Within r²SCAN, an O atom (neighbours Ga at 1.85 Å (which has 5 O), Ga at 1.96 Å (5 O), In at 2.08 Å (5 O)) in amorphous indium gallium oxide with an atomic In:Ga ratio of 2:1 (pristine structure from quench run 5) (remark: not checked against measurements; a learned potential made the glass) is found to have an initial-state oxygen 1s core-electron binding energy minus its mean value in the film without defects of 0.00 eV.